m-hafnium oxide, lutetium at the hafnium position adjacent to indium at the hafnium position, charge -1, spin 1/2, about C1 symmetry, nucleus: O with 2 Hf at 2.00 to 2.09 Å and 1 Lu at 2.15 Å, 2.83 Å from the atom with the most spin by r²SCAN on HSE06 geometries (remark: this charge is never the stable one; in a test radical the isotropic part was over 25% off the all-electron value) -> Fermi contact hyperfine coupling a$_{iso}$ of ¹⁷O -7.04 MHz, axial component of the ¹⁷O hyperfine tensor, (A∥ − A$_{iso}$)/2 -5.97 MHz
α-Al2O3 in R-3c, Ca on Al's site next to Zr on Al's site, charge -1, spin 1/2, about C3 symmetry, nucleus: O with 3 Al at 1.82 to 1.97 Å and 1 Zr at 2.08 Å, 2.08 Å from the atom with the most spin, mean of 3 alike by HSE06 -> Fermi contact hyperfine coupling a$_{iso}$ of ¹⁷O 0.78 MHz, axial component of the ¹⁷O hyperfine tensor, (A∥ − A$_{iso}$)/2 -2.90 MHz, Voronoi spin population of the atom 0.037 electrons, site-projected net spin of p character (PAW sphere) 0.006 electrons
m-zirconia, tungsten at the zirconium position, charge -1, spin 3/2, about C1 symmetry, nucleus: O with 2 Zr at 2.04 to 2.13 Å and 1 W at 2.12 Å, 2.12 Å from the atom with the most spin by r²SCAN on HSE06 geometries (remark: in a test radical the isotropic part was over 25% off the all-electron value) -> Fermi contact hyperfine coupling a$_{iso}$ of ¹⁷O -0.94 MHz, axial component of the ¹⁷O hyperfine tensor, (A∥ − A$_{iso}$)/2 1.00 MHz
low quartz (silica), copper interstitial adjacent to gallium at the silicon position, charge -1, spin 1/2, about C1 symmetry, nucleus: O with 1 Si at 1.60 Å, 1 Ga at 1.85 Å and 1 Cu at 1.96 Å, 1.96 Å from the atom with the most spin by DD-PBE0 on HSE06 geometries (remark: this charge is never the stable one) -> Fermi contact hyperfine coupling a$_{iso}$ of ¹⁷O -34.8 MHz, axial component of the ¹⁷O hyperfine tensor, (A∥ − A$_{iso}$)/2 -3.35 MHz, Voronoi spin population of the atom 0.021 electrons